* InGaZnO₄ (amorphous, low density, 4.75 g/cm³), Ga atom (bonded to 4 O; 4.00 Å from the defect) at an O vacancy (charge +2; the missing O was bonded to 1 In, 1 Ga and 2 Zn; nearest metals Zn at 2.0 Å, Ga at 2.1 Å, Zn at 2.1 Å, In at 2.9 Å and Zn at 3.1 Å): HSE06 on r2SCAN geometries (remark: such values missed their lab check; a learned potential made the glass) ⁷¹Ga quadrupolar coupling constant C_Q -14.8 MHz